Computed values

We ran r2SCAN+D3(BJ) on a two-dimensional (2D) nanosheet of monoclinic B2S2O9 in C2 (2 monolayers) and found that its ionisation energy is 9.95 eV.
When the (11-20) surface of Ga3Al2PSb4 in R3m (8.5 Å film) is calculated with HISS+SOC (remark: doubtful: this k-mesh is coarse for a metal), the ionisation energy is 5.36 eV.
We ran HLE17 on orthorhombic Ag2SiS3(100) surface in Cmc2_1 (5.7 Å thin film) and found that its ionisation energy is 7.11 eV.
When monoclinic ordered Cd0.2Hg0.4Zn0.4Te(100) surface in C2 (20.0 Å thin film) is calculated with HSE06, the ionisation energy is 5.84 eV.
We ran HSE06 on hexagonal CsMo3S3(0001) surface in P6_3/m (8.8 Å thin film) and found that its ionisation energy is 4.15 eV.
When rhombohedral ordered Cd0.75Zn0.25S0.25Te0.75(11-20) surface in R3m (11.0 Å thin film) is calculated with PBEsol, the ionisation energy is 5.33 eV.
We ran r2SCAN on tetragonal RbCaCl3(101) surface in P4/mbm (6.5 Å thin film) and found that its ionisation energy is 6.15 eV.
When a (10-10) slab of Li3LaAs2 (roughly 11 Å in thickness, outermost Li sites occupied by Na) is calculated with HSEsol, the ionisation energy is 3.23 eV.
We ran vdW-DF-cx on laurionite-type BaHOCl(010) surface (4.8 Å thin film) and found that its ionisation energy is 5.92 eV.
When tetragonal CdHg2Te3(100) surface in I-4m2 (4.6 Å thin film) is calculated with HSE06, the ionisation energy is 5.59 eV.
We ran mBEEF on monoclinic InGa2BAs4(010) surface in Cm (3.9 Å thin film) and found that its ionisation energy is 5.68 eV.
We ran r2SCAN on a sheet of Sn2O3 in R-3 (1 layer) and found that its ionisation energy is 5.88 eV.
We ran LDA on cubic PdPS(001) surface in P2_13 (11.6 Å thin film) and found that its ionisation energy is 5.36 eV.
When a two-dimensional (2D) nanosheet of monoclinic Hf3PtS8 in P2/m (2 monolayers) is calculated with r2SCAN+D3(BJ), the ionisation energy is 6.52 eV.
We ran HISS on hexagonal LiSrP(11-20) surface in P-6m2 (8.5 Å thin film) and found that its ionisation energy is 3.28 eV.
When orthorhombic TlFeBr4(001) surface in Pnna (15.2 Å thin film) is calculated with PBEsol (remark: not the ground state), the ionisation energy is 6.50 eV.